Relaxed structures from a DFT study of these cases:
- solid Cr(C8H13O3)3 (C8H13O3 has SMILES CC([O-])=CC(=O)OC(C)(C)C); molecular crystal, hypothetical packing copied from the Fe analogue
- gaseous Cr(C8H13O3)3 (C8H13O3 has SMILES CC([O-])=CC(=O)OC(C)(C)C); hypothetical packing copied from the Fe analogue

They can include metastable forms, forms that only their symmetry keeps from distorting, and reference structures, such as a clean host or a free molecule. Many lattices were held, and may come from another functional.

A free molecule (24 C, 1 Cr, 39 H and 9 O atoms, net moment 3 μB), relaxed in rev-vdW-DF2:
73
pbc="F F F"
H 3.162 1.004 3.215
H 1.811 -2.735 -3.186
H -1.865 3.774 -1.879
H 4.411 3.447 1.1
H 4 3.168 2.824
H 2.94 4.164 1.773
H 4.643 -0.713 -3.188
H 4.146 -2.437 -3.221
H 4.77 -1.687 -1.716
H 0.978 4.1 -3.846
H -0.81 4.211 -3.939
H 0.06 2.786 -4.598
H -0.565 -1.689 3.321
H -0.653 -3.287 2.535
H -0.417 -1.82 1.542
H 1.725 -2.742 0.513
H 1.607 -4.252 1.458
H 3.069 -3.242 1.582
H 2.754 -3.28 4.097
H 1.229 -4.2 3.958
H 1.254 -2.634 4.818
H -2.078 0.096 -2.599
H -3.588 -0.708 -3.111
H -2.169 -0.718 -4.189
H -1.941 -3.095 -0.592
H -3.45 -2.189 -0.879
H -1.948 -1.309 -0.478
H -3.769 -3.229 -3.162
H -2.32 -4.222 -2.832
H -2.408 -3.24 -4.321
H -4.625 2.849 1.445
H -3.653 4.191 2.11
H -4.125 2.824 3.16
H -0.466 2.214 2.474
H -1.194 3.842 2.621
H -1.68 2.544 3.741
H -3.536 0.597 0.999
H -3.147 0.534 2.738
H -1.852 0.3 1.53
O 1.999 -1.161 2.85
O -0.598 -2.315 -2.749
O -2.277 2.86 0.396
O 1.348 -0.411 0.813
O -0.013 -0.474 -1.565
O -0.403 1.605 0.177
O 2.295 2.154 0.195
O 2.748 0.005 -1.509
O 0.956 2.01 -2.239
C 1.975 -0.202 1.899
C 0.342 -1.479 -2.258
C -1.204 2.458 -0.32
C 2.68 0.976 2.24
C 1.67 -1.838 -2.587
C -1.092 3.063 -1.594
C 2.804 2.065 1.381
C 2.778 -1.084 -2.209
C -0.03 2.819 -2.461
C 3.59 3.276 1.812
C 4.161 -1.521 -2.618
C 0.037 3.531 -3.787
C -0.166 -2.299 2.496
C 1.974 -3.214 1.471
C 1.666 -3.191 3.964
C -2.489 -0.767 -3.137
C -2.357 -2.169 -1.019
C -2.674 -3.27 -3.254
C -3.814 3.104 2.143
C -1.389 2.761 2.702
C -2.773 0.852 1.751
C 1.343 -2.478 2.653
C -2.047 -2.091 -2.514
C -2.533 2.361 1.771
Cr 1.193 0.844 -0.711

A free molecule (24 C, 1 Cr, 39 H and 9 O atoms, net moment 1 μB), relaxed in rev-vdW-DF2:
73
pbc="F F F"
H 3.199 0.981 3.213
H 1.811 -2.713 -3.184
H -1.887 3.748 -1.912
H 4.44 3.427 1.085
H 4.052 3.145 2.814
H 2.984 4.152 1.783
H 4.633 -0.678 -3.178
H 4.156 -2.407 -3.198
H 4.774 -1.64 -1.699
H 0.98 4.068 -3.862
H -0.808 4.155 -3.981
H 0.088 2.728 -4.599
H -0.576 -1.695 3.324
H -0.669 -3.284 2.521
H -0.436 -1.808 1.543
H 1.701 -2.71 0.493
H 1.583 -4.235 1.415
H 3.049 -3.23 1.549
H 2.745 -3.303 4.063
H 1.218 -4.22 3.918
H 1.249 -2.666 4.801
H -2.075 0.107 -2.583
H -3.586 -0.695 -3.095
H -2.166 -0.712 -4.171
H -1.949 -3.082 -0.569
H -3.452 -2.167 -0.857
H -1.945 -1.296 -0.457
H -3.772 -3.218 -3.137
H -2.324 -4.211 -2.807
H -2.413 -3.232 -4.297
H -4.636 2.793 1.434
H -3.695 4.161 2.092
H -4.136 2.789 3.149
H -0.464 2.257 2.465
H -1.228 3.869 2.606
H -1.684 2.565 3.732
H -3.496 0.566 0.998
H -3.107 0.52 2.737
H -1.806 0.31 1.531
O 1.987 -1.166 2.85
O -0.601 -2.306 -2.725
O -2.288 2.853 0.385
O 1.323 -0.382 0.827
O -0.009 -0.46 -1.546
O -0.389 1.633 0.173
O 2.298 2.147 0.209
O 2.729 0.015 -1.478
O 0.955 2.011 -2.206
C 1.971 -0.197 1.908
C 0.34 -1.466 -2.24
C -1.21 2.462 -0.33
C 2.703 0.964 2.245
C 1.669 -1.82 -2.579
C -1.108 3.051 -1.612
C 2.827 2.055 1.388
C 2.773 -1.068 -2.194
C -0.035 2.806 -2.464
C 3.628 3.259 1.808
C 4.16 -1.487 -2.6
C 0.045 3.489 -3.803
C -0.181 -2.297 2.49
C 1.953 -3.198 1.443
C 1.657 -3.211 3.937
C -2.487 -0.757 -3.119
C -2.36 -2.154 -0.998
C -2.677 -3.259 -3.23
C -3.831 3.07 2.13
C -1.399 2.785 2.691
C -2.74 0.841 1.75
C 1.329 -2.479 2.638
C -2.048 -2.08 -2.492
C -2.534 2.355 1.762
Cr 1.197 0.85 -0.695

The crystal (Cr(C8H13O3)3, net moment 12 μB), relaxed in rev-vdW-DF2 with the lattice free:
{"group": "P2_1/c", "cell": {"a": 9.415, "b": 15.957, "c": 18.252, "beta": 108.74}, "sites": [["C", "4e", 0.0192, 0.6233, 0.0062], ["C", "4e", 0.0316, 0.5575, 0.4123], ["C", "4e", 0.0422, 0.6801, 0.692], ["C", "4e", 0.0594, 0.0862, 0.1613], ["C", "4e", 0.061, 0.1459, 0.7742], ["C", "4e", 0.0925, 0.1844, 0.5265], ["C", "4e", 0.1445, 0.6113, 0.9825], ["C", "4e", 0.1473, 0.6049, 0.4612], ["C", "4e", 0.1594, 0.7328, 0.7318], ["C", "4e", 0.1658, 0.0706, 0.3367], ["C", "4e", 0.2466, 0.0169, 0.7189], ["C", "4e", 0.2487, 0.5677, 0.5353], ["C", "4e", 0.2567, 0.0495, 0.2834], ["C", "4e", 0.2625, 0.549, 0.0253], ["C", "4e", 0.2648, 0.7339, 0.1917], ["C", "4e", 0.2891, 0.058, 0.7986], ["C", "4e", 0.2987, 0.1699, 0.0131], ["C", "4e", 0.3422, 0.5321, 0.8093], ["C", "4e", 0.3433, 0.2386, 0.5313], ["C", "4e", 0.3568, 0.5077, 0.3608], ["C", "4e", 0.3635, 0.1195, 0.2779], ["C", "4e", 0.3946, 0.1324, 0.8065], ["C", "4e", 0.4163, 0.223, 0.6177], ["C", "4e", 0.4465, 0.2092, 0.4869], ["Cr", "4e", 0.0606, 0.7445, 0.8679], ["H", "4e", 0.0053, 0.584, 0.0523], ["H", "4e", 0.0181, 0.0073, 0.9274], ["H", "4e", 0.0309, 0.6617, 0.6329], ["H", "4e", 0.0911, 0.0178, 0.3379], ["H", "4e", 0.0999, 0.1283, 0.3192], ["H", "4e", 0.1603, 0.5314, 0.2137], ["H", "4e", 0.2051, 0.0624, 0.6718], ["H", "4e", 0.215, 0.0022, 0.5502], ["H", "4e", 0.2241, 0.1482, 0.0448], ["H", "4e", 0.2263, 0.5009, 0.5409], ["H", "4e", 0.2311, 0.748, 0.6304], ["H", "4e", 0.2349, 0.6014, 0.5854], ["H", "4e", 0.2424, 0.1609, 0.9506], ["H", "4e", 0.2426, 0.08, 0.3958], ["H", "4e", 0.2671, 0.5829, 0.8144], ["H", "4e", 0.2681, 0.665, 0.1959], ["H", "4e", 0.2832, 0.5628, 0.3533], ["H", "4e", 0.3058, 0.18, 0.2642], ["H", "4e", 0.3198, 0.5234, 0.9864], ["H", "4e", 0.3461, 0.1795, 0.7616], ["H", "4e", 0.3469, 0.5143, 0.2131], ["H", "4e", 0.347, 0.5819, 0.0729], ["H", "4e", 0.3499, 0.2499, 0.1514], ["H", "4e", 0.3662, 0.5763, 0.5376], ["H", "4e", 0.3755, 0.0186, 0.9189], ["H", "4e", 0.3794, 0.7434, 0.7216], ["H", "4e", 0.3906, 0.2162, 0.4242], ["H", "4e", 0.3999, 0.551, 0.7682], ["H", "4e", 0.4015, 0.1314, 0.0306], ["H", "4e", 0.4149, 0.1047, 0.233], ["H", "4e", 0.4189, 0.1616, 0.8639], ["H", "4e", 0.4272, 0.523, 0.8665], ["H", "4e", 0.4291, 0.1552, 0.6292], ["H", "4e", 0.4488, 0.7458, 0.9955], ["H", "4e", 0.4541, 0.1253, 0.3336], ["H", "4e", 0.4655, 0.5283, 0.3564], ["H", "4e", 0.4706, 0.7491, 0.3638], ["H", "4e", 0.4765, 0.1428, 0.4998], ["H", "4e", 0.4984, 0.6109, 0.6992], ["O", "4e", 0.0556, 0.1593, 0.1886], ["O", "4e", 0.0702, 0.166, 0.7084], ["O", "4e", 0.0892, 0.238, 0.5776], ["O", "4e", 0.1547, 0.0876, 0.8174], ["O", "4e", 0.1548, 0.0287, 0.2043], ["O", "4e", 0.1725, 0.6505, 0.9264], ["O", "4e", 0.1813, 0.6814, 0.4484], ["O", "4e", 0.1902, 0.7438, 0.3036], ["O", "4e", 0.2096, 0.1831, 0.4994]]}

A free molecule (24 C, 1 Cr, 39 H and 9 O atoms, net moment 3 μB), relaxed in rev-vdW-DF2:
73
pbc="F F F"
H 2.527 -3.417 -1.756
H -3.614 -1.612 2.342
H -1.296 2.979 -3.254
H 1.216 -2.21 -4.737
H 0.246 -3.644 -4.365
H 2.011 -3.659 -4.04
H -4.182 -3.852 -0.251
H -4.153 -3.758 1.541
H -2.808 -4.528 0.637
H -4.409 1.576 -2.621
H -3.856 0.793 -4.11
H -3.529 2.539 -3.853
H 0.067 -2.423 2.285
H 0.985 -2.834 3.76
H 0.861 -4.019 2.435
H 3.39 -4.188 2.482
H 3.513 -2.924 3.739
H 4.386 -2.736 2.191
H 3.266 -0.504 1.725
H 2.488 -0.652 3.323
H 1.488 -0.351 1.873
H -0.272 1.338 3.468
H -0.21 3.029 2.905
H -0.101 1.694 1.722
H -3.825 2.542 3.755
H -2.407 3.598 4.016
H -2.422 1.939 4.679
H -2.318 3.935 1.511
H -3.666 2.803 1.238
H -2.104 2.551 0.403
H 2.531 4.663 -1.835
H 3.007 3.858 -3.356
H 4.09 3.794 -1.936
H 2.58 0.339 -2.08
H 2.936 1.33 -3.526
H 4.097 1.276 -2.175
H 1.779 3.272 0.152
H 3.382 2.491 0.11
H 1.904 1.487 0.09
O 2.343 -2.745 0.631
O -2.637 0.671 2.454
O 0.983 2.667 -2.312
O 0.482 -1.565 0.104
O -1.538 0.242 0.52
O 0.306 0.679 -1.463
O -0.259 -1.761 -2.591
O -2.085 -2.286 -0.558
O -2.341 0.018 -2.098
C 1.435 -2.318 -0.273
C -2.333 -0.154 1.429
C 0.032 1.727 -2.127
C 1.66 -2.781 -1.591
C -2.963 -1.419 1.491
C -1.215 2.034 -2.721
C 0.81 -2.49 -2.655
C -2.814 -2.393 0.507
C -2.309 1.172 -2.683
C 1.103 -3.043 -4.025
C -3.541 -3.706 0.632
C -3.596 1.56 -3.364
C 0.953 -2.947 2.665
C 3.46 -3.105 2.655
C 2.372 -0.877 2.251
C -0.574 2.019 2.657
C -2.728 2.563 3.827
C -2.572 2.878 1.34
C 3.038 3.784 -2.26
C 3.025 1.278 -2.43
C 2.348 2.425 -0.264
C 2.245 -2.39 2.069
C -2.097 2.052 2.535
C 2.363 2.498 -1.79
Cr -0.936 -0.805 -1.048
